Relaxed structures from a DFT study of Zr on Mg's site in MgO (Fm-3m)

They can include metastable forms, forms that only their symmetry keeps from distorting, and reference structures, such as a clean host or a free molecule. Many lattices were held, and may come from another functional. Learned potentials proposed many of the starting structures, and made any amorphous part.

A supercell with the defect (79 Mg, 80 O and 1 Zr atoms, charge +1, net moment 1 μB), relaxed in HSE06:
160
Lattice="4.2038 8.4076 -8.4076 8.4076 8.4076 4.2038 8.4076 -8.4076 4.2038" pbc="T T T"
O 6.299 6.311 -6.311
Mg 8.419 6.305 -6.299
Mg 6.342 8.408 -6.268
O 8.418 8.407 -6.297
Mg 8.419 10.51 -6.299
Mg 4.203 6.265 -6.239
O 8.394 2.107 -4.206
Mg 10.444 2.143 -4.205
O 2.102 4.204 -4.204
Mg 4.203 4.195 -4.192
O 6.301 4.207 -4.205
Mg 8.396 4.212 -4.204
O 10.511 4.201 -4.205
O 4.202 6.3 -4.19
Mg 6.31 6.305 -4.192
O 8.408 6.304 -4.205
Mg 10.51 6.309 -4.203
O 6.311 8.408 -4.194
Mg 8.417 8.408 -4.196
O 10.512 8.408 -4.202
O 8.408 10.511 -4.205
Mg 10.51 10.506 -4.203
O 10.511 12.614 -4.205
O 12.61 14.713 -4.203
Mg 6.306 0 -2.102
O 8.398 0 -2.097
Mg 10.472 0 -2.066
O 2.097 2.096 -2.096
Mg 4.215 2.102 -2.106
O 6.306 2.103 -2.102
Mg 8.397 2.103 -2.098
O 10.515 2.096 -2.108
O 14.707 2.096 -2.107
O 4.202 4.2 -2.097
Mg 6.306 4.204 -2.102
O 8.409 4.2 -2.106
Mg 10.505 4.21 -2.099
O 12.611 4.201 -2.104
Mg 14.716 4.21 -2.098
O 6.306 6.304 -2.102
Mg 8.409 6.303 -2.107
O 10.512 6.304 -2.105
Mg 12.612 6.309 -2.103
O 14.71 6.304 -2.104
Mg 6.306 8.408 -2.102
O 8.411 8.408 -2.106
Mg 10.516 8.408 -2.107
O 12.613 8.408 -2.105
Mg 14.708 8.408 -2.108
Mg 8.409 10.513 -2.107
O 10.512 10.512 -2.105
Mg 12.612 10.506 -2.102
O 14.71 10.512 -2.104
Mg 10.505 12.605 -2.099
O 12.61 12.614 -2.103
Mg 14.716 12.605 -2.098
O 12.611 0 -2.02
Mg 12.611 2.142 -2.036
Mg 6.311 -2.105 0.001
O 8.408 -2.103 0
Mg 10.502 -2.103 0.011
Zr 0 0 0
O 2.184 0 0.001
Mg 4.241 0 0.003
O 6.31 0 0.003
Mg 8.399 0 0.009
O 10.501 0 0.01
Mg 12.609 0 0.037
Mg 2.168 2.143 0.001
O 4.217 2.107 0.002
Mg 6.311 2.105 0.002
O 8.408 2.103 0
Mg 10.503 2.103 0.011
O 12.609 2.107 0.013
Mg 14.717 2.103 0.011
Mg 4.215 4.212 0.001
O 6.31 4.207 0.001
Mg 8.408 4.195 -0.011
O 10.509 4.204 0
Mg 12.611 4.212 0.011
O 14.709 4.2 -0.001
Mg 16.804 4.195 -0.001
Mg 6.302 6.305 -0.011
O 8.41 6.301 -0.013
Mg 10.516 6.305 -0.011
O 12.611 6.304 0
Mg 14.708 6.303 -0.002
O 16.802 6.301 -0.002
Mg 18.852 6.264 -0.001
Mg 8.41 8.408 -0.037
O 10.518 8.408 -0.01
Mg 12.62 8.408 -0.009
O 14.71 8.408 -0.003
Mg 16.778 8.408 -0.003
O 18.835 8.408 -0.001
Mg 10.517 10.51 -0.011
O 12.611 10.511 0
Mg 14.708 10.512 -0.001
Mg 8.409 6.265 2.036
O 8.408 8.408 2.02
O 4.204 -4.204 2.102
Mg 6.303 -4.198 2.098
O 8.409 -4.207 2.104
Mg 10.514 -4.198 2.099
O 6.309 -2.104 2.104
Mg 8.407 -2.099 2.103
O 10.507 -2.104 2.105
Mg 12.61 -2.105 2.107
Mg 6.311 0 2.108
O 8.405 0 2.105
Mg 10.503 0 2.107
O 12.608 0 2.106
O 6.309 2.104 2.104
Mg 8.407 2.099 2.103
O 10.507 2.104 2.105
Mg 12.61 2.105 2.107
O 14.713 2.103 2.102
O 4.204 4.204 2.102
Mg 6.303 4.198 2.098
O 8.408 4.207 2.104
Mg 10.513 4.198 2.099
O 12.61 4.207 2.106
Mg 14.713 4.204 2.102
O 16.817 4.207 2.097
O 6.312 6.311 2.107
O 10.504 6.311 2.108
Mg 12.623 6.305 2.098
O 14.713 6.304 2.102
Mg 16.804 6.305 2.106
O 18.922 6.311 2.096
Mg 10.547 8.407 2.065
O 12.621 8.408 2.097
O 8.408 -6.305 4.203
Mg 8.408 -4.177 4.204
O 10.508 -4.206 4.205
O 8.408 -2.103 4.204
Mg 10.509 -2.099 4.203
O 12.611 -2.103 4.205
Mg 8.408 0 4.204
O 10.507 0 4.202
Mg 12.602 0 4.196
O 14.708 0 4.194
O 8.408 2.102 4.204
Mg 10.509 2.099 4.203
O 12.611 2.103 4.205
Mg 14.709 2.103 4.192
O 16.817 2.107 4.19
Mg 8.407 4.177 4.204
O 10.508 4.207 4.205
Mg 12.623 4.195 4.204
O 14.717 4.201 4.205
Mg 16.816 4.212 4.192
Mg 10.575 6.265 4.204
O 12.625 6.301 4.206
Mg 16.816 2.143 6.239
Mg 12.6 -2.103 6.299
O 12.602 0 6.297
Mg 14.677 0 6.268
Mg 12.6 2.103 6.299
O 14.72 2.097 6.311
